Simulation summary

Formula	Symmetry	Functional	Magnetization M [Bohr magnetons per atom]
gamma-Sn3N4	-	r²SCAN+rVV10	0.00
Mg3WN4	Pmn2_1	HSE06	0.00